Computed values

* MgPt3O4 [Cmmm]: HSE06 hybrid DFT computed band gap Eg 0.83 eV
* F8 Pb1 Zr1 [#119]: r2SCAN meta-GGA first-step weight loss due to F2 release 4.2 %